Calculated properties

r²SCAN+rVV10 run on alpha-NaFeO2-type CeKS2 finished: average K Bader charge = 0.81 e, average Ce Bader charge = 1.88 e, average S Bader charge = -1.34 e
r²SCAN+U run on Zn4MnO5 (space group Cm) finished: average Zn Bader charge = 1.28 e, average Mn Bader charge = 1.44 e, average O Bader charge = -1.31 e